Calculated properties

* adsorbate-free Co(0001), C atom (in C6H5S; bonded to H and 2 C, and to Co of the surface; C-C 1.43 to 1.44 Å, C-surface Co 2.04 Å; one of 2 alike) of reacted PhSH (split into C6H5S (on Co) and H (on Co)), surface concentration Γ = 1.19 nm⁻²: r2SCAN+rVV10 (remark: other products may be lower) bond length d(C-H) 1.08 Å, vertical position with respect to the top non-H surface atom prior to adsorption 2.2 Å
* GaN(10-10), with one NH2 on each top Ga and one H on each top N, reaction NH2* + aniline → NHPh* + NH3 (surface group's replacement), 0.99 nm² cell: ωB97M-V//r2SCAN+rVV10 (remark: not checked against measurements) adsorption energy of the reactant before it reacts (negative values mean binding) -0.73 eV, energy of the separated products relative to the separated reactants -0.22 eV, reaction energy at the most stable site found, from separated reactants to separated products -0.36 eV, reaction energy ΔE, separated reactants → adsorbed products (before desorption) -0.71 eV, desorption energy of the gaseous product 0.49 eV
* amorphous InGaZnO4 generated with a cooling rate of 270 K/ps, O atom (of a hydroxyl; neighbours Zn at 2.00 Å (which has 4 O), In at 2.16 Å (5 O), In at 2.60 Å (6 O); H at 0.977 Å; 0.98 Å from the defect) at interstitial H (charge +1; as a hydroxyl; nearest metals Zn at 2.3 Å, In at 2.5 Å, Zn at 2.8 Å, In at 2.9 Å and Zn at 3.1 Å): LAK with a full core hole on r2SCAN geometries (remark: such values missed their lab check; a learned potential made the glass) O K-edge XANES onset shift (same atom, with defect minus without) 2.17 eV, shift in the center of gravity of the O K-edge absorption relative to the same atom without the defect 0.80 eV
* SiMe3(OMe) adsorbed on fluorinated monoclinic HfO2(-111), with 18.3 F per nm², 0.76 intact molecules per nm²: rev-vdW-DF2//r2SCAN+rVV10 (remark: not checked against measurements; the surface is metastable, as it has a lower form; a bond of the surface opens) energy of adsorption, negative when adsorption is favorable -1.09 eV
* α-cristobalite SiO2(101) with 4.9 single silanols per nm², N atom (in C8H19HfN2; bonded to 2 C and Hf) of the adsorbed product of the step O-Hf(NEt2)3* → O-Hf(NEt2)(NEtCHMe)* + HNEt2 (earlier: Hf(NEt2)4 binds at O-H and loses NEt2 as HNEt2), coverage 0.61 per nm²: r2SCAN on r2SCAN+rVV10 geometries (remark: the product may have lower forms) ground-state partial charge on N from Bader analysis -1.29 e, final-state partial charge on N from Bader analysis, including the charge of the core hole -1.18 e, change in adsorbate Bader electron population from the ground state to the core-hole state (overestimates electron transfer) 0.15
* individual cobalt adatom on the surface of monolayer 1T-HfS2: r2SCAN+rVV10 (remark: this method missed its lab check on metal adatoms) adatom adsorption energy E_ads (gas-phase atom as zero, negative if bound) -3.544 eV
* RuSi (space group Pm-3m), freestanding 0.62-nm-thick (110)-oriented thin film, 3 monolayers, 300 K, transport along [1-10]: r2SCAN (remark: not checked against measurements) ballistic conductance divided by width (Gb/W) 6.81 G₀/nm, G_ballistic/A 0.854 ×10¹⁵ S/m², per-area ballistic conductance ratio (G/A)/(G/A)_bulk 1.98, σ/σ_bulk in the constant relaxation time approximation with τ = τ_bulk 1.20
* Hf0.5Zr0.5O2 in the orthorhombic Pbcn structure with 6.25% Ti substitution on the cation sublattice, -1% biaxial strain relative to the polar phase's (001) plane, lowest-energy orientation for this phase, one Hf15Zr15Ti2O64 SQS cell: r2SCAN (remark: not checked against measurements) relative energy with respect to the ferroelectric Pca2_1 film 19.7 meV per formula unit
* clean m-ZrO2(-111), etch step CF4(g) → CF3 (on 1 O) + F (on 1 Zr) (CF4 breaking its C-F bond), 1.33 nm² surface cell: HSE06-D3(BJ)//r2SCAN+rVV10 (remark: not checked against measurements) intrinsic activation energy (relative to the adsorbed reactant) 2.32 eV, apparent activation barrier relative to the separated reactants 2.04 eV, reverse barrier 4.11 eV, largest cumulative energy rise between any state and a later one on the reaction pathway 2.32 eV
* gaseous CH3S(O)CH2: ωB97M-V//ωB97X-D3(BJ) (remark: not checked against measurements) adiabatic electron affinity (AEA) 1.65 eV
* the gas-phase dissociative electron attachment e⁻ + AsH(vinyl) → As(vinyl)⁻ + H: r2SCAN-D4//ωB97X-D3(BJ) (remark: not checked against measurements) minimum energy thermochemically required for the reaction at 0 K 1.83 eV
* dissociative (e,2e) ionization of gas-phase Mo(OH) to OH⁺ and neutral Mo: PBE0-D3(BJ)//ωB97X-D3(BJ) (remark: not checked against measurements) minimum energy thermochemically required for the reaction at 0 K 16.43 eV
* atomic O adsorbed on GaAs(100)-(2×2), ending in As-S pairs, coverage 0.78 per nm²: r2SCAN+rVV10 (remark: a bond of the surface opens) net Bader charge of the adsorbate -1.23 e, change in vacuum level on adsorption 0.00 eV, unsigned net spin moment of the adsorbate by Hirshfeld population analysis 0.00 μ_B
* CO on Ru(0001) with every fcc hollow filled by H, 0.99 intact molecules per nm²: rev-vdW-DF2 (remark: not checked against measurements) energy of adsorption, negative when adsorption is favorable -0.79 eV
* bare NiAl(110), reaction Mo(CO)6 → Mo(CO)5* + CO*, 0.92 nm² cell: r2SCAN+rVV10 dTS(Mo–C) of the bond cleaved in the reaction 2.37 Å, minimum possible magnitude of the transition state's imaginary frequency 107 1/cm, ΔZPE‡ relative to the separated reactants -0.02 eV
* S at the Ge site of monolayer GeS in its puckered, phosphorene-type phase (free-standing): dielectric-dependent range-separated hybrid r2SCAN (remark: an unsure charge correction; a charge is only barely stable; such values missed their lab check) (2+/1+) thermodynamic transition level above the valence band edge 0.45 eV, (2+/1+) thermodynamic transition level below the conduction band edge 3.01 eV, (+2/+1) transition level referenced to vacuum -5.69 eV
* second intermediate in the aqueous cleavage of the Si-N bond of SiH2(NH2)-NHSiH3 (a cluster model of hydrogen-rich nitride or polysilazane) by water (helped by H3PO4), 3 further explicit waters, etchant at 1 mol/L, associative path; at this point: adduct: ωB97M-V/SMD//B3LYP-D4 Si–N(leaving group) Wiberg bond index 0.43, charge of the central Si in Knizia's intrinsic atomic orbital scheme 1.27 e, IAO partial charge of the leaving nitrogen atom -0.95 e, Wiberg bond index (WBI) for the new Si-O bond 0.67
* an adlayer of atomic Mo on Si-terminated Mo3Si(110), 1.35 nm² cell: rev-vdW-DF2 work function Φ at 0.7 nm⁻² 4.50 eV, average QTAIM (Bader) charge per adsorbate at 0.7 nm⁻² 0.17 e, work function Φ at 17.7 nm⁻² 4.19 eV, average QTAIM (Bader) charge per adsorbate at 17.7 nm⁻² 0.04 e
* dissociation of adsorbed SiH3N(CH3)2 into adsorbed SiH2N(CH3)2 and H on Ni/Si-terminated NiSi(111) at a preadsorbed Si coverage of 2.6 nm⁻², surface cell area 1.16 nm²: harmonic transition-state theory on RPBE//rev-vdW-DF2 (remark: the saddle is mainly another motion than the bond's breaking; may be too fast, as any rise to the separated fragments isn't counted) reactive sticking coefficient at 300 °C (log10) -11.5
* cleavage of the Si-N bond in SiF3-N(SiH3)2 (Si3N4 cluster model) by aqueous HF in the presence of acetic acid, associative reaction path, 1 M etchant as a preformed complex, 3 added explicit waters: PBE0-D3(BJ)/SMD//B3LYP-D4 (remark: this method missed its lab check) G_rel of the 3rd intermediate (adduct, T = 25 °C, zero at isolated reactants) -19.6 kJ mol⁻¹, Gibbs free energy of the fourth intermediate (adduct) relative to the separated reactants at 25 °C -9.6 kJ mol⁻¹, G_rel of the 5th TS (Si-N bond scission, T = 25 °C, referenced to separated reactants) -0.9 kJ mol⁻¹, G_rel of the product complex (25 °C, reference: infinitely separated reactants) -28.2 kJ mol⁻¹
* Ag_W in a-WSi2, site average: r2SCAN (remark: a learned potential made the glass) QTAIM charge of Ag -0.30 e, VB(Ag) 16.5 Å^3, magnetic moment on Ag 0.0 μ_B, shortest interatomic distance from Ag 2.50 Å
* pair of neutral Y and La atoms in vacuum, lowest state found, E(AB) − E(A) − E(B): scalar-relativistic MP2 (remark: not checked against measurements) two-body interaction energy at 2.4 Å separation -1.423 eV
* O vacancy in a stack of amorphous ZrO2 sandwiched between TiN(001) electrodes, at interface 1, 2.0 Å away from the last atomic plane of the electrode, bonded to 1×Ti and 3×Zr, 8.6×10¹³ cm⁻²: r2SCAN (remark: one site in one model; not checked against measurements) defect formation energy for electrons exchanged with the electrode Fermi level, with respect to O2 molecules 5.62 eV, scavenging energy for moving this site's O to an interstitial site inside the electrode (negative = favourable) 7.24 eV, ΔE_scav for O from this site into a N vacancy already present in the electrode (< 0 favourable) 1.00 eV
* the gas-phase dissociative ionization e⁻ + HfCl2(NMe2) → HfCl(NMe2) + Cl⁺ + 2 e⁻: r2SCAN-D4//ωB97X-D3(BJ) (remark: not checked against measurements; the spin-orbit correction may lower a closed shell slightly too much) minimum energy thermochemically required for the reaction at 0 K 18.51 eV
* amorphous indium-zinc oxide (1:3 In:Zn), O atom (bonded to 3 In and 1 Zn; 3.95 Å from the defect) at an O vacancy holding one H (charge +1; as H on metal; the missing O was bonded to 3 In and 1 Zn; nearest metals Zn at 2.0 Å, In at 2.1 Å, In at 2.2 Å, In at 2.7 Å and Zn at 2.8 Å): HSE06 on r2SCAN geometries (remark: such values missed their lab check; a learned potential made the glass) ¹⁷O NMR quadrupolar coupling parameter C_Q -4.29 MHz
* pair of neutral Be and Mo atoms in vacuum, spin treatment: unrestricted, state: lowest found: scalar-relativistic MP2 (remark: unlike r2SCAN's) N↑ − N↓ at 1.8 Å separation 6
* C-type Sc2O3, complex of an oxygen-site vacancy and substitutional nitrogen on the oxygen site (V_O–N_O), in the lowest-energy configuration along its migration path: HSE06 (remark: a rival form or path lies close; not checked against measurements) min eig(Pij), elastic dipole tensor, q = +1, EF − E_VBM = 0 (positive for expansion) 0.1 eV, intermediate principal value of the elastic dipole tensor (positive = expansive) for charge state +1, Fermi level at the VBM 6.0 eV, largest principal elastic dipole component, q = +1, Fermi level referenced to and set at the VBM (positive sign for lattice dilation) 6.8 eV
* gaseous TiCl4(OH2)⁻, doublet, anion of: aquatetrachlorotitanium: ωB97X-D3(BJ) ZPVE 0.824 eV, lowest harmonic vibrational frequency 42 1/cm, highest harmonic vibrational frequency 3801 1/cm
* asymmetric 35.4° grain boundary (1 -4 1)/(-11 -4 5) (Σ27) in CsCl-type ScAl: r2SCAN (remark: a lower structure may exist; may depend on the cell's size) radius of the largest sphere containing no nuclei 2.30 Å
* Pd (space group Fm-3m), vacancy-trapped sulfur: PBEsol on rescaled r2SCAN geometries (remark: not checked against measurements; run without spin, though r2SCAN would give the crystal moments) log₁₀ cv for 50% S trapping at 100 °C (cv in vacancies per host atom) -25.3, log₁₀ cv for 50% S trapping at 400 °C (cv in vacancies per host atom) -14.8, log₁₀ cv for 50% S trapping at 800 °C (cv in vacancies per host atom) -10.0
* the reaction Mo(PF3)4* → Mo(PF3)3* + PF3* on Mo(110): RPBE//rev-vdW-DF2 (remark: this method puts whole depositions too far uphill) reaction energy at infinite separation of the adsorbed species -0.78 eV
* substitutional F at the O site in a-InGaZnO with In:Ga:Zn = 4:1:1, O site, originally CN = 4 with r(O–In) = 2.12, 2.15, 2.17, 2.20 Å: DD-PBE0 (remark: a learned potential made the glass; not checked against measurements; one site in one model; includes a lasting rearrangement of the glass) (1+/1-) thermodynamic transition level below the conduction band edge -0.74 eV